First-principles data

crystal	symmetry	case	functional	remark	result
Ba2LaRuO6	P-1	-	r2SCAN meta-GGA	not the ground state	lowest optical phonon at the zone centre (negative if imaginary) 45.03 cm⁻¹
monoclinic AlBrCuGaS₃	Cm, #8	+4.5% shear strain between [001] and [010]	DFT (PBEsol)	doubtful	static dielectric constant 8.5